| Formula | Symmetry | Functional | Result |
|---|---|---|---|
| Hf2AlGe4 | P-4m2, #115 | r2SCAN meta-GGA | interband part of Im ε(ω) at a photon energy of 3 eV 18; interband part of Im ε(ω) at a photon energy of 5 eV 12 |
| HfAlB4 | P6/mmm, #191 | r2SCAN meta-GGA | interband part of Im ε(ω) at a photon energy of 0.5 eV 7.9; interband part of Im ε(ω) at a photon energy of 0.75 eV 9.0; interband part of Im ε(ω) at a photon energy of 1 eV 11; interband part of Im ε(ω) at a photon energy of 1.25 eV 14; interband part of Im ε(ω) at a photon energy of 1.5 eV 18; interband part of Im ε(ω) at a photon energy of 2 eV 11 |
| Hf3TiC2As2 | P3m1 | r2SCAN meta-GGA | interband part of Im ε(ω) at a photon energy of 3 eV 14; interband part of Im ε(ω) at a photon energy of 5 eV 10 |
| YRuIn4 | Pmma, #51 | r2SCAN meta-GGA | interband part of Im ε(ω) at a photon energy of 0.5 eV 24; interband part of Im ε(ω) at a photon energy of 0.75 eV 22; interband part of Im ε(ω) at a photon energy of 1 eV 25; interband part of Im ε(ω) at a photon energy of 1.25 eV 32; interband part of Im ε(ω) at a photon energy of 1.5 eV 34; interband part of Im ε(ω) at a photon energy of 2 eV 24 |
| VFe6Rh | P4/mmm, #123 | r2SCAN meta-GGA | interband part of Im ε(ω) at a photon energy of 3 eV 21; interband part of Im ε(ω) at a photon energy of 5 eV 7.3 |
| BaCuZn | C2/m, #12 | r2SCAN meta-GGA | interband part of Im ε(ω) at a photon energy of 3 eV 8.8; interband part of Im ε(ω) at a photon energy of 5 eV 3.6 |
| TiZn3 | P6_3/mmc, #194 | r2SCAN meta-GGA | interband part of Im ε(ω) at a photon energy of 3 eV 9.7; interband part of Im ε(ω) at a photon energy of 5 eV 23 |
| LaY3Ni8 | R3m | r2SCAN meta-GGA | interband part of Im ε(ω) at a photon energy of 3 eV 16; interband part of Im ε(ω) at a photon energy of 5 eV 7.4 |
| TiPd8Sn2 | C2/m, #12 | r2SCAN meta-GGA | interband part of Im ε(ω) at a photon energy of 0.5 eV 99; interband part of Im ε(ω) at a photon energy of 0.75 eV 61; interband part of Im ε(ω) at a photon energy of 1 eV 33; interband part of Im ε(ω) at a photon energy of 1.25 eV 28; interband part of Im ε(ω) at a photon energy of 1.5 eV 34; interband part of Im ε(ω) at a photon energy of 2 eV 31 |
| ScNbB3 | Cmcm, #63 | r2SCAN meta-GGA | interband part of Im ε(ω) at a photon energy of 3 eV 14; interband part of Im ε(ω) at a photon energy of 5 eV 10 |
| Sc3Au2Al | P4/mmm, #123 | r2SCAN meta-GGA | interband part of Im ε(ω) at a photon energy of 3 eV 9.1; interband part of Im ε(ω) at a photon energy of 5 eV 7.2 |
| Ba2HoReO6 | Fm-3m | r2SCAN meta-GGA | interband part of Im ε(ω) at a photon energy of 0.5 eV 0.51; interband part of Im ε(ω) at a photon energy of 0.75 eV 0.03; interband part of Im ε(ω) at a photon energy of 1 eV 0.04; interband part of Im ε(ω) at a photon energy of 1.25 eV 2.8; interband part of Im ε(ω) at a photon energy of 1.5 eV 7.3; interband part of Im ε(ω) at a photon energy of 2 eV 0.02 |
| Pd4AgAu | Cmmm, #65 | r2SCAN meta-GGA | interband part of Im ε(ω) at a photon energy of 3 eV 10; interband part of Im ε(ω) at a photon energy of 5 eV 4.9 |
| LaMgIrGe2 | I-4m2, #119 | r2SCAN meta-GGA | interband part of Im ε(ω) at a photon energy of 0.5 eV 41; interband part of Im ε(ω) at a photon energy of 0.75 eV 40; interband part of Im ε(ω) at a photon energy of 1 eV 29; interband part of Im ε(ω) at a photon energy of 1.25 eV 21; interband part of Im ε(ω) at a photon energy of 1.5 eV 18; interband part of Im ε(ω) at a photon energy of 2 eV 17 |
| Y3Au2In9 | Immm | r2SCAN meta-GGA | interband part of Im ε(ω) at a photon energy of 3 eV 17; interband part of Im ε(ω) at a photon energy of 5 eV 4.9 |
| Th2CuAuAl6 | P4mm, #99 | r2SCAN meta-GGA | interband part of Im ε(ω) at a photon energy of 0.5 eV 83; interband part of Im ε(ω) at a photon energy of 0.75 eV 47; interband part of Im ε(ω) at a photon energy of 1 eV 43; interband part of Im ε(ω) at a photon energy of 1.25 eV 39; interband part of Im ε(ω) at a photon energy of 1.5 eV 31; interband part of Im ε(ω) at a photon energy of 2 eV 23 |